{"formula": "a 2-atom Ni cluster on monolayer 1T-HfS2", "case": "unreacted with the surface", "xc": "rev-vdW-DF2", "remark": "the same calculation in r2SCAN+rVV10 missed its lab check", "energy of the heaped or upright form less the flat-lying form [eV]": 3.04}
{"formula": "2×2-reconstructed GaN(0001) surface with N adatoms and H coverage", "case": "reaction Ga(CH3)3(g) + H* → Ga(CH3)2* + CH4(g) (exchange with a surface group; the molecule's C atom bonds to the surface group's H atom, and the rest of the molecule stays on the surface) at a surface N adatom, surface supercell of 1.05 nm²", "xc": "RPBE//r2SCAN+rVV10", "remark": "not checked against measurements", "overall reaction energy, from separated reactants to separated products [eV]": -0.51, "reaction energy ΔE, separated reactants → adsorbed products (before desorption) [eV]": -0.38, "energy needed to release the adsorbed product into the gas phase [eV]": -0.13}